bare anatase-phase TiO2 (101) substrate, F atom (bonded to Ti of the surface) of reacted ClF3 (split into ClF2 (on O) and F (on Ti)), coverage 0.86 per nm² by r2SCAN ΔSCF on r2SCAN+rVV10 geometries (remark: its lab check passed, but had no case like this; other products may be lower) -> F 1s BE (vs. E_vac of the adsorbate-free surface, one-point calibration to experiment) 689.38 eV